Computed values

| Compound | Space group | System | Functional | Result |
|---|---|---|---|---|
| As1 Ba2 S6 Sb1 | Fm-3m, cubic | lattice fixed to that of Ba2ScSbS6 | LDA | nearest-neighbor distance averaged over all atoms 2.625 angstrom; average distance from the As site to its 6 nearest neighbors 2.403 angstrom |
| Co2 Ni1 Ru1 Si8 | Cm, monoclinic | shear strain of +0.75% between the [010] and [001] directions | PBE | nearest-neighbor distance averaged over all atoms 2.328 angstrom; smallest first-neighbour distance of nickel 2.346 angstrom; distance from Ni to its farthest first-shell neighbor 2.394 angstrom |